Calculated properties

C₃HfNbTa (P3m1) (under uniaxial strain of -3% in the [0001] direction, other dimensions fixed) was studied in GGA-PBE, where its density of states within about 0.2 eV of the Fermi level equals 0.262 states/eV per atom, its energy relative to the unstrained cell equals 19.07 meV/atom and its uniaxial stress, positive in tension equals -16.95 GPa.